Simulation summary

| Formula | Functional | Remark | Result |
|---|---|---|---|
| a single Cu adatom on Cu(111) with W in a quarter of its top layer | transition-state theory on RPBE with PBEsol's prefactor | not checked against measurements; the added element's arrangement is assumed | adatom hop rate per path along the easy diffusion direction at 25 °C 5e+09 s⁻¹; adatom hop rate per path along the easy diffusion direction at 100 °C 1.7e+10 s⁻¹; adatom hop rate per path along the easy diffusion direction at 250 °C 6.5e+10 s⁻¹ |
| single tungsten adatom on two pseudomorphic layers of Nb on W(110) | transition-state theory on PBEsol with r2SCAN+rVV10's prefactor | not checked against measurements; the added element's arrangement is assumed | adatom hop rate per path along the easy diffusion direction at 25 °C 400000 s⁻¹; adatom hop rate per path along the easy diffusion direction at 100 °C 8.3e+06 s⁻¹; adatom hop rate per path along the easy diffusion direction at 250 °C 2.6e+08 s⁻¹; adatom hop rate per path along the easy diffusion direction at 400 °C 1.8e+09 s⁻¹ |
| a single F adatom on Ru(0001) | transition-state theory on PBEsol with r2SCAN+rVV10's prefactor | the same calculation in r2SCAN+rVV10 missed its lab check on barriers | adatom hop rate per path along the easy diffusion direction at 25 °C 7.6e+10 s⁻¹; adatom hop rate per path along the easy diffusion direction at 100 °C 1.6e+11 s⁻¹ |
| a single Cu adatom on Rh(111) under 3% of biaxial tension | transition-state theory on r2SCAN+rVV10 with PBEsol's prefactor | not checked against measurements; the slab's magnetism may be an artefact | adatom hop rate per path along the easy diffusion direction at 25 °C 1.7e+10 s⁻¹; adatom hop rate per path along the easy diffusion direction at 100 °C 4.3e+10 s⁻¹ |
| lone Ag atom adsorbed on H-covered Si(100)-2×1 (two H per dimer, one on each Si atom) | transition-state theory on r2SCAN+rVV10 | this method missed its lab check on barriers; it lies within the top layers, so is no ordinary adatom | adatom hop rate per path along the easy diffusion direction at 25 °C 4e+10 s⁻¹ |
| Co adatom (single) on Co(0001), top layer Co_3Zr in composition | transition-state theory on RPBE | not checked against measurements; the added element's arrangement is assumed | adatom hop rate per path along the easy diffusion direction at 25 °C 0.00027 s⁻¹; adatom hop rate per path along the easy diffusion direction at 100 °C 0.56 s⁻¹; adatom hop rate per path along the easy diffusion direction at 250 °C 3300 s⁻¹; adatom hop rate per path along the easy diffusion direction at 400 °C 410000 s⁻¹ |
| single Cu adatom on 1 ML pseudomorphic W/Mo(110) | transition-state theory on RPBE with r2SCAN+rVV10's prefactor | not checked against measurements; the added element's arrangement is assumed | adatom hop rate per path along the easy diffusion direction at 25 °C 3e+07 s⁻¹; adatom hop rate per path along the easy diffusion direction at 100 °C 2.4e+08 s⁻¹; adatom hop rate per path along the easy diffusion direction at 250 °C 2.7e+09 s⁻¹; adatom hop rate per path along the easy diffusion direction at 400 °C 1e+10 s⁻¹ |
| isolated Mo adatom on Ta(110) with 25% Mg in the top layer | transition-state theory on PBEsol with r2SCAN+rVV10's prefactor | not checked against measurements; a lower route may have been missed; the adatom is metastable, as it's lower once it enters or rearranges the surface; the added element's arrangement is assumed | adatom hop rate per path along the easy diffusion direction at 25 °C 1.8e-16 s⁻¹; adatom hop rate per path along the easy diffusion direction at 100 °C 1e-10 s⁻¹; adatom hop rate per path along the easy diffusion direction at 250 °C 0.00039 s⁻¹; adatom hop rate per path along the easy diffusion direction at 400 °C 1.7 s⁻¹ |
| single Co adatom on bare CoSi2(111), ending in a Si-Co-Si trilayer | transition-state theory on r2SCAN+rVV10 | this method missed its lab check on barriers | adatom hop rate per path along the easy diffusion direction at 25 °C 8.8e-17 s⁻¹; adatom hop rate per path along the easy diffusion direction at 100 °C 6e-11 s⁻¹; adatom hop rate per path along the easy diffusion direction at 250 °C 0.00027 s⁻¹; adatom hop rate per path along the easy diffusion direction at 400 °C 1.3 s⁻¹ |
| lone cobalt adatom on monolayer WS2 | transition-state theory on PBEsol with r2SCAN+rVV10's prefactor | the same calculation in r2SCAN+rVV10 missed its lab check on barriers | adatom hop rate per path along the easy diffusion direction at 25 °C 8.6e-05 s⁻¹; adatom hop rate per path along the easy diffusion direction at 100 °C 0.20 s⁻¹; adatom hop rate per path along the easy diffusion direction at 250 °C 1400 s⁻¹; adatom hop rate per path along the easy diffusion direction at 400 °C 180000 s⁻¹ |
| single Al atom adsorbed on the pristine β-Mo2N(001) surface | transition-state theory on r2SCAN+rVV10 with rev-vdW-DF2's prefactor | this method missed its lab check on barriers; the slab's magnetism may be an artefact | adatom hop rate per path along the easy diffusion direction at 25 °C 0.0011 s⁻¹; adatom hop rate per path along the easy diffusion direction at 100 °C 1.7 s⁻¹; adatom hop rate per path along the easy diffusion direction at 250 °C 6900 s⁻¹; adatom hop rate per path along the easy diffusion direction at 400 °C 700000 s⁻¹ |
| Al adatom (single) on Al(111), top layer Al_3Si in composition | transition-state theory on r2SCAN+rVV10 | not checked against measurements; the added element's arrangement is assumed | adatom hop rate per path along the easy diffusion direction at 25 °C 2.7e+07 s⁻¹; adatom hop rate per path along the easy diffusion direction at 100 °C 2.9e+08 s⁻¹; adatom hop rate per path along the easy diffusion direction at 250 °C 4.2e+09 s⁻¹; adatom hop rate per path along the easy diffusion direction at 400 °C 1.9e+10 s⁻¹ |
| a single Ni adatom on monolayer WSe2 | transition-state theory on r2SCAN+rVV10 | this method missed its lab check on barriers | adatom hop rate per path along the easy diffusion direction at 25 °C 6.4e-06 s⁻¹; adatom hop rate per path along the easy diffusion direction at 100 °C 0.026 s⁻¹; adatom hop rate per path along the easy diffusion direction at 250 °C 340 s⁻¹; adatom hop rate per path along the easy diffusion direction at 400 °C 66000 s⁻¹ |
| individual Rh atom on an uncovered GaN(10-10) substrate | transition-state theory on r2SCAN+rVV10 | this method missed its lab check on barriers; the search for paths was incomplete | adatom hop rate per path along the easy diffusion direction at 25 °C 1.9e+09 s⁻¹; adatom hop rate per path along the easy diffusion direction at 100 °C 7.7e+09 s⁻¹; adatom hop rate per path along the easy diffusion direction at 250 °C 3.7e+10 s⁻¹; adatom hop rate per path along the easy diffusion direction at 400 °C 8.7e+10 s⁻¹ |
| individual Ru adatom on top of the second pseudomorphic Ru layer on Ir(111) | transition-state theory on RPBE with r2SCAN+rVV10's prefactor | not checked against measurements; the added element's arrangement is assumed | adatom hop rate per path along the easy diffusion direction at 25 °C 540 s⁻¹; adatom hop rate per path along the easy diffusion direction at 100 °C 54000 s⁻¹; adatom hop rate per path along the easy diffusion direction at 250 °C 1e+07 s⁻¹; adatom hop rate per path along the easy diffusion direction at 400 °C 1.9e+08 s⁻¹ |
| isolated Pt adatom on 1 ML pseudomorphic Ag/Pt(111) | transition-state theory on r2SCAN+rVV10 with PBEsol's prefactor | not checked against measurements; the slab's magnetism may be an artefact; the added element's arrangement is assumed | adatom hop rate per path along the easy diffusion direction at 25 °C 6.4e+10 s⁻¹ |
| individual Mo atom on an uncovered TiN(100) substrate | transition-state theory on RPBE with r2SCAN+rVV10's prefactor | the same calculation in r2SCAN+rVV10 missed its lab check on barriers; the program warned about an electronic state; functionals disagree on its spin | adatom hop rate per path along the easy diffusion direction at 25 °C 440000 s⁻¹; adatom hop rate per path along the easy diffusion direction at 100 °C 9.1e+06 s⁻¹; adatom hop rate per path along the easy diffusion direction at 250 °C 2.8e+08 s⁻¹; adatom hop rate per path along the easy diffusion direction at 400 °C 1.9e+09 s⁻¹ |
| Ni self-adatom on Ni(110) | transition-state theory on r2SCAN+rVV10 with RPBE's prefactor | this method missed its lab check on barriers | adatom hop rate per path along the easy diffusion direction at 25 °C 1.5e+06 s⁻¹; adatom hop rate per path along the easy diffusion direction at 100 °C 2.6e+07 s⁻¹; adatom hop rate per path along the easy diffusion direction at 250 °C 6.4e+08 s⁻¹; adatom hop rate per path along the easy diffusion direction at 400 °C 3.8e+09 s⁻¹ |
| a single Ru adatom on graphene under 3% of biaxial tension | transition-state theory on r2SCAN+rVV10 | this method missed its lab check on barriers | adatom hop rate per path along the easy diffusion direction at 25 °C 470 s⁻¹; adatom hop rate per path along the easy diffusion direction at 100 °C 55000 s⁻¹; adatom hop rate per path along the easy diffusion direction at 250 °C 1.2e+07 s⁻¹; adatom hop rate per path along the easy diffusion direction at 400 °C 2.5e+08 s⁻¹ |